Computed values

Compound	Symmetry	Method	Remark	Formation energy [eV/atom]
monoclinic Hf2TiSnS4Se4	C2/m	SOGGA	doubtful: it includes the strain energy of another functional's geometry	-1.07
monoclinic Ba3In2P4	C2/m	SevenNet-0 (machine-learned potential)	-	-0.82
Cs2KMoCl6	Fm-3m	PBEsol	-	-1.63
cubic Nb6CoRh	Pm-3	r²SCAN	-	-0.16